First-principles data

Ta₄NbPt [Amm2]
functional: MACE-MPA-0 (machine-learned potential)
remark: doubtful: the cell and its end members may not have kept one structure
mixing enthalpy with respect to Cmmm Nb₅Pt and Cmmm Ta₅Pt: -15.79 meV per atom